Simulation summary

PBEsol run on orthorhombic ordered Ga0.2Al0.8As (Imm2, #44) finished: volume per atom = 22.9 Å³ per atom
PBE+D3 run on α-NaAlO2 (R-3m, #166), under biaxial strain of +2.4% in the (0001) plane finished: volume per atom = 9.9 Å³ per atom
PBE run on cubic Tb3Al (Pm-3m, #221), -1% [111] uniaxial strain finished: volume per atom = 26.4 Å³ per atom
r²SCAN run on NaBaTiBiO6 (F-43m), at 12 GPa finished: volume per atom = 12.4 Å³ per atom